Simulation summary

Crystal	Space group	System	Theory	Remark	Result
ordered Mg0.25Zn0.75O	P3m1, No. 156	indium substitutional on zinc (site 2 of 3), 16.7% In-doped	HSE06	doubtful	total magnetic moment per cell 0.440 Bohr magnetons; largest local magnetic moment (spin contribution) 0.108 Bohr magnetons
MnZnS2	P3m1	Ag substituting for Mn, 1 in 9	LDA	not the ground state	total magnetic moment per cell 39 Bohr magnetons; largest local magnetic moment (spin contribution) 4.362 Bohr magnetons
Al6PAs5	P3m1, No. 156	neutral vacancy on the arsenic sublattice (site 1 of 5), cell size N_atoms = 36	LDA	doubtful	total magnetic moment per cell 0.250 Bohr magnetons; largest local magnetic moment (spin contribution) 0.018 Bohr magnetons
ordered Ga1.5Al0.5O3	R3, No. 146	germanium substitutional on gallium (site 2 of 3), 16.7% Ge-doped	mBJ	-	total magnetic moment per cell 1 Bohr magnetons; largest local magnetic moment (spin contribution) 0.466 Bohr magnetons
MgGaAlO4	R3m, No. 160	neutral vacancy on the gallium sublattice, cell size N_atoms = 28	PBE	-	total magnetic moment per cell 3 Bohr magnetons; largest local magnetic moment (spin contribution) 0.522 Bohr magnetons
AlGa2As3	P3m1, No. 156	iron substitutional on gallium (site 3 of 4), 1/12 substitution	PW91	doubtful: the moment doesn't fit the electron count, so bands are partly filled on this k-mesh	total magnetic moment per cell 4.228 Bohr magnetons; largest local magnetic moment (spin contribution) 3.411 Bohr magnetons
lithium tetrachlorozincate	I41/amd, No. 141	selenium substitutional on chlorine, 1/16 substitution	mBJ	doubtful	total magnetic moment per cell 1 Bohr magnetons; largest local magnetic moment (spin contribution) 0.618 Bohr magnetons
Al4PAs2Sb	P3m1	neutral Al vacancy (next to 4 As), 32-atom cell	TPSS	doubtful	total magnetic moment per cell 0.924 Bohr magnetons
ordered Cs0.5K0.5Br0.5I0.5	Pmm2, No. 25	neutral vacancy on the potassium sublattice, biaxially strained by +1% in the (100) plane (ordered-cell indices), supercell of 32 atoms	PBEsol	doubtful	total magnetic moment per cell 0.900 Bohr magnetons
SiSSe	P3m1, No. 156	gallium substitutional on silicon, 1/9 substitution	PBE+D3	doubtful: the moment doesn't fit the electron count, so bands are partly filled on this k-mesh	total magnetic moment per cell 0.777 Bohr magnetons; largest local magnetic moment (spin contribution) 0.131 Bohr magnetons
spherocobaltite (cobalt carbonate)	-	indium substitutional on cobalt, 1/8 substitution	LDA+U	not the ground state	total magnetic moment per cell 20 Bohr magnetons; largest local magnetic moment (spin contribution) 2.580 Bohr magnetons
ordered GaTe0.25Se0.25S0.5	P3m1, No. 156	silicon substitutional on gallium (site 4 of 4), 1/16 substitution	PBE+D3(BJ)	doubtful	total magnetic moment per cell 0.104 Bohr magnetons; largest local magnetic moment (spin contribution) 0.008 Bohr magnetons
Sn2TiS3Se3	P3m1, No. 156	bismuth substitutional on tin (site 2 of 2), 1/8 substitution	LDA	doubtful	total magnetic moment per cell 0.371 Bohr magnetons; largest local magnetic moment (spin contribution) 0.043 Bohr magnetons
tantalum pentoxide	Cmmm, No. 65	tungsten substitutional on tantalum, 25% W-doped	HSE03	doubtful	total magnetic moment per cell 0.333 Bohr magnetons; largest local magnetic moment (spin contribution) 0.213 Bohr magnetons
rutile NiF2	P42/mnm	Cr substituting for Ni, 1 in 8	BLYP	not the ground state	total magnetic moment per cell 16 Bohr magnetons; largest local magnetic moment (spin contribution) 2.768 Bohr magnetons
ordered Ge0.5Si2.5N4	I-4, No. 82	neutral vacancy on the nitrogen sublattice (next to 1 Ge and 2 Si), cell size N_atoms = 28	PBE	-	total magnetic moment per cell 0.999 Bohr magnetons; largest local magnetic moment (spin contribution) 0.160 Bohr magnetons